Calculated properties

crystal  symmetry  system  functional  surface formation energy [J/m2]
Cs8PdI6  P4/mmm  (201) surface  r2SCAN+rVV10  0.20